P4_2/mbc SeO2(100)/P2/c GdTaO4(001) interface by r²SCAN+rVV10 -> interfacial work of separation 0.689 J/m², shortest film–substrate distance 1.73 Å, interface dipole Δ 0.298 eV
P6_3mc InN(11-20)/Fm-3m KCl(110) interface by r²SCAN+rVV10 -> interfacial work of separation 0.575 J/m², shortest film–substrate distance 2.67 Å, interface dipole Δ 1.42 eV